[r2SCAN] diamond-cubic Ge (Fd3̄m), N on a lattice site paired with a vacancy, at the measured lattice, charge -3, atom: Ge with 1 N at 1.95 Å and 3 Ge at 2.47 to 2.53 Å, 2.0 Å from the defect: ground-state q_Bader(Ge) = 0.49 e, Ge Bader charge variation ΔQ with respect to the perfect lattice = 0.49 e